DFT results

According to DFT-r2SCAN, V_P–Be_In in InP (charge +2, atom: P with 1 Be at 2.14 Å and 3 In at 2.57 to 2.59 Å, 2.1 Å from the defect) has a ground-state q_Bader(P) of -1.15 e and a Bader charge difference Δq of P (defective minus pristine crystal) of -0.33 e.